Simulation summary

Q: What does HSE06 hybrid DFT give for Ce(HPO3)2 (space group P-3m1, trigonal)?
A: The calculated band gap is 3.2 eV.

Task: estimate the r2SCAN meta-GGA result for ordered Cs1.5Rb0.5HgSn (space group Pm, monoclinic).
Answer: volume 45 Å³ per atom

Q: What does r2SCAN meta-GGA give for PuHSe (space group P-6m2, hexagonal)?
A: The electrons per atom (filled shells, Pu 6d) is 2.2, the electrons per atom (filled shells, Pu 5f) is 5.3, the band centre from the Fermi level (filled shells, Pu 5f) is -1.00 eV, the electrons per atom (filled shells, H 1s) is 1.0, the band centre from the Fermi level (filled shells, H 1s) is -3.71 eV and the electrons per atom (filled shells, Se 4p) is 4.3.

Task: estimate the r2SCAN meta-GGA result for Sr2RhAuIn4 (space group Amm2).
Answer: absorption of a small sphere in water (400 to 700 nm) 17 μm²/μm³ and absorption of a small sphere in water (700 to 1350 nm) 6.6 μm²/μm³

Q: What does r2SCAN+rVV10 give for Ti3O5(OH)2 (protonated trititanate) (space group C2/m, monoclinic)?
A: The electron mass (along b) is 1.1 m_e.

Q: What does r2SCAN meta-GGA give for Cu6Zn3Ga2 (space group C2/m)?
A: The absorption of a small sphere in water (400 to 700 nm) is 15 μm²/μm³ and the absorption of a small sphere in water (700 to 1350 nm) is 3.0 μm²/μm³.

Q: What does HSE06 hybrid DFT give for BiMgF6 (space group P-31c, trigonal)?
A: The calculated least direct gap is 1.58 eV and the calculated band gap with spin-orbit coupling is 1.31 eV.

Task: estimate the r2SCAN meta-GGA result for BaCm2Si2S8 (space group Cc, monoclinic).
Answer: electrons per atom (filled shells, S 3p) 4.7 and band centre from the valence band top (filled shells, S 3p) -2.10 eV

Task: estimate the r2SCAN meta-GGA result for Y6Mg5Al (space group Cmmm).
Answer: unscreened plasma energy of free electrons 2.91 eV, least unscreened plasma energy over polarisations 2.64 eV, lowest plasmon 11.81 eV, plasmonic quality −ε1/ε2 at 633 nm 0.09, sunlight absorbed by an opaque piece 45 % and daylight through a 10 nm film 26 %

Task: estimate the r2SCAN+rVV10 result for K2NaSbCl6 (space group P2_1/c, monoclinic).
Answer: electron mass (along b) 0.77 m_e, electron mass (at 3° from c) 1.4 m_e and electron mass (at 3° from the normal to the bc plane) 2.1 m_e

Q: What does r2SCAN+rVV10 give for AuPuBr6 (space group C2/m, monoclinic)?
A: The nearest neighbours (Au–Br) is 2.62 Å and the nearest neighbours (Pu–Br) is 2.68 Å.

Q: What does r2SCAN meta-GGA give for YMg6Al (space group Amm2, orthorhombic)?
A: The interband ε2 (0.5 eV) is 101, the interband ε2 (0.75 eV) is 76, the interband ε2 (1 eV) is 46, the interband ε2 (1.25 eV) is 42, the interband ε2 (1.5 eV) is 35 and the interband ε2 (2 eV) is 17.

Q: What does r2SCAN meta-GGA give for YSc2Pd2 (space group P4/mbm, tetragonal)?
A: The electrons per atom (filled shells, Y 4d) is 2.2, the band centre from the Fermi level (filled shells, Y 4d) is -1.83 eV, the electrons per atom (filled shells, Sc 3d) is 1.7, the band centre from the Fermi level (filled shells, Sc 3d) is -1.94 eV, the electrons per atom (filled shells, Pd 4d) is 9.3 and the band centre from the Fermi level (filled shells, Pd 4d) is -3.65 eV.

Task: estimate the r2SCAN meta-GGA result for SrNbVO6 (space group P3, trigonal).
Answer: mean electron mass 11.00 electron masses

Task: estimate the r2SCAN+rVV10 shifted to the HSE06 gap result for hexagonal K3Bi (space group P63/mmc).
Answer: refractive index at 589 nm (across c) 3.06 and refractive index at 589 nm (along c) 2.67

Task: estimate the r2SCAN meta-GGA result for Zn2SeS (space group P-4m2).
Answer: hole mass (in the ab plane) 0.63 m_e and hole mass (along c) 0.74 m_e

Q: What does r2SCAN+rVV10 give for C10H13Cl2N3O4 (space group P-1, triclinic)?
A: The energy of formation is -0.4 eV per atom.

Task: estimate the r2SCAN+rVV10 result for C11H9N3O4 (space group P2_1/m, monoclinic).
Answer: mean electron mass 5.80 electron masses

Task: estimate the HSE06 hybrid DFT result for BiPdO3 (space group P2_1/m, monoclinic).
Answer: calculated band gap 1.4 eV

Q: What does r2SCAN+U shifted to the HSE06 gap give for Rb2NiAuO4 (space group Cm, monoclinic)?
A: The refractive index at long wavelengths is 1.86, the electronic permittivity is 3.47, the refractive index at 589 nm is 1.94, the birefringence at long wavelengths is 0.523, the birefringence at 589 nm is 0.635 and the onset of direct absorption at 1 per μm is 3.17 eV.

Q: What does r2SCAN+rVV10 give for C11H10CrO3 (space group P2_1/m, monoclinic)?
A: The elastic constant (C44) is 1.0 GPa, the elastic constant (C55) is 6.9 GPa, the elastic constant (C66) is 7.0 GPa, the elastic constant (C15) is 4.4 GPa, the elastic constant (C25) is 0.7 GPa and the elastic constant (C35) is 2.0 GPa.

Q: What does r2SCAN+rVV10 give for ordered K0.5Li0.5AgCl3 (space group P1, triclinic)?
A: The interband ε2 (3 eV) is 1.4 and the interband ε2 (5 eV) is 0.17.

Task: estimate the r2SCAN+U result for CaFe2(SeO3)4 (space group P1, triclinic).
Answer: volume 14 Å³ per atom

Q: What does HSE06 hybrid DFT give for AcBiV2O8 (space group I-4m2, tetragonal)?
A: The calculated least direct gap is 4.80 eV, the calculated band gap with spin-orbit coupling is 4.10 eV and the calculated least direct gap with spin-orbit coupling is 4.28 eV.